Computed values

Formula; Space group; Case; Method; Remark; D(E) averaged from about 0.2 eV below to about 0.2 eV above EF [states/eV per atom]
Ti-Ta-Mo compound TiTa4Mo5; #123; (101) surface plane, 9.4-Å-thick slab; optPBE-vdW; doubtful; 0.944